Computed values

Compound	Space group	Functional	E_form [eV/atom]
Ba3ZrTi2O9	P4mm, no. 99	PBEsol	-3.30
YGaInN3	P3m1, no. 156	PBEsol	-0.53